Computed values

formula & case & theory & remark & energy change on ligand uptake [eV] \\
\hline
GaN(0001), with three F for every four top Ga atoms & reaction Ga* + F* + CH3OH(g) → Ga(OCH3)* + HF(g) at a top Ga atom (originally bonded to 3 N and 3 F), 1.40 nm² cell & HSE06-D3(BJ)//r2SCAN+rVV10 & not checked against measurements; the polar slab has an unscreened field & -0.39 \\